First-principles data

Compound  Symmetry  Theory  Result
Ho6NpO12  R-3  r²SCAN shifted to the HSE06 gap  refractive index perpendicular to the c axis at 589 nm 2.04; refractive index n in the crystallographic c direction at λ = 589 nm 1.99
ScTiIrGa  P4mm, no. 99  DFT-r2SCAN  reflectance at 450 nm 49 %; reflectance at 550 nm 53 %; reflectance at 633 nm 52 %; reflectance at 650 nm 52 %
Sr$_3$MnHf$_2$O$_9$  P$\bar{3}$m1, no. 164  r²SCAN+U  energy above the convex hull 18 meV atom⁻¹; density 7.06 g cm⁻³; formation energy per atom including spin-orbit coupling -3.326 eV per atom
Ca$_5$CuAg$_4$  P4/mmm, no. 123  DFT-r2SCAN  modulus of rigidity 16.3 GPa; elastic modulus 43.1 GPa; Poisson's ratio ν 0.32; density 4.73 g cm⁻³; K 40.8 GPa; universal anisotropy index A^U 0.14
BaAg$_2$ZnF$_8$  P$\bar{1}$, no. 2  DFT-r2SCAN  conduction-band effective mass 16.00 m₀
Cs2BaIn2Br6  C2/m  r²SCAN+rVV10  minimum In–Br interatomic distance 2.86 Å; minimum Ba–Br interatomic distance 3.17 Å; minimum Cs–Br interatomic distance 3.57 Å
Pd$_{15}$Cu$_4$In  P4/mmm, no. 123  DFT-r2SCAN  C$_{abs}$/V of a small sphere in water (400–700 nm) 18 μm²/μm³; C$_{abs}$/V of a small sphere in water (700–1350 nm) 3.8 μm²/μm³
Ca$_5$P$_3$H  P6$_3$/mcm, no. 193  DFT-r2SCAN  conduction-band effective mass 1.20 m₀
CrCoAs$_2$  Pmn2$_1$, no. 31  DFT-r2SCAN  As 4p electron count per atom (filled states) 3.7; occupied As 4p band center relative to the Fermi level -3.84 eV
GeHTe  P$\bar{1}$, no. 2  r²SCAN+rVV10 shifted to the HSE06 gap  computed E$_{onset}$ − E$_g$ 0.27 eV; threshold energy for direct absorption of 10 per micrometer 1.10 eV; direct absorption coefficient at 589 nm 29 per μm; ideal solar conversion efficiency of a 0.5 micron thick PV cell without phonon-assisted absorption 7.2 %
silicon monophosphide (SiP)  R3m, no. 160  r²SCAN+rVV10  bulk modulus B 42 GPa
Mg$_2$IrSi  P6$_3$/mmc, no. 194  DFT-r2SCAN  C$_{abs}$/V of a small sphere in water (400–700 nm) 16 μm²/μm³; C$_{abs}$/V of a small sphere in water (700–1350 nm) 4.8 μm²/μm³
KCeF$_5$  Immm, no. 71  r²SCAN with spin–orbit coupling  valence-band spin splitting 0.00 meV; α (VB spin splitting) 0.00 eV Å; spin splitting Δ$_{CB}$ 0.00 meV; spin-splitting parameter α of the conduction band 0.00 eV Å
Ca$_2$Zn$_3$In  Cm, no. 8  DFT-r2SCAN  C$_{abs}$/V of a small sphere in water (400–700 nm) 21 μm²/μm³; C$_{abs}$/V of a small sphere in water (700–1350 nm) 4.6 μm²/μm³
Sr$_6$TiO$_8$  Fm$\bar{3}$m, no. 225  DFT-r2SCAN  conduction-band effective mass 1.40 m₀
Ba$_4$ZnTiTa$_2$O$_{12}$  P4/mmm, no. 123  DFT-r2SCAN  ΔE(VB1–VB2) 0.07 eV
RbZnPO4  P21  DFT-r2SCAN  computed E$_g$^dir 4.49 eV
Y$_2$ScAu  Imm2, no. 44  DFT-r2SCAN  minimum Sc–Au interatomic distance 2.79 Å; minimum Y–Au interatomic distance 3.05 Å
PtAl2Br8  C2/m  r²SCAN+rVV10  conduction-band effective mass 6.30 m₀
Ag$_2$GeTeO$_6$  R3, no. 146  DFT-r2SCAN  ΔE(VB1–VB2) 0.00 eV
HfTi2C  Cmmm  DFT-r2SCAN  second-order elastic constant C$_{11}$ 301 GPa; second-order elastic constant C$_{12}$ 99.7 GPa; second-order elastic constant C$_{13}$ 67.5 GPa; second-order elastic constant C$_{22}$ 238 GPa; second-order elastic constant C$_{23}$ 44.3 GPa; second-order elastic constant C$_{33}$ 306 GPa
Mg$_4$VPd$_{15}$  P4/mmm, no. 123  DFT-r2SCAN  slope of ln(magnetic moment) vs. ln(volume) 1.85; K 150 GPa
CuAuSn$_6$  C2/m, no. 12  DFT-r2SCAN  minimum Cu–Sn interatomic distance 2.60 Å; minimum Au–Sn interatomic distance 2.72 Å
Ta$_8$Ir  I4/mmm, no. 139  DFT-r2SCAN  formation energy -0.2 eV per atom